Simulation summary

tetragonal zirconium dioxide (ZrO2) [No. 137], tetragonal structure, in tension along [100], other stresses relaxed | r2SCAN meta-GGA | Young's modulus E in the linear elastic regime 235 GPa
orthorhombic nickel trialuminide (NiAl3) [No. 62], cementite-type structure, axes c < a < b, in tension along [010], other stresses relaxed | r2SCAN meta-GGA | Young's modulus E in the linear elastic regime 168 GPa
trigonal Al3Ni2 [No. 164], D513 structure, in tension along [10-10], other stresses relaxed | r2SCAN meta-GGA | Young's modulus E in the linear elastic regime 238 GPa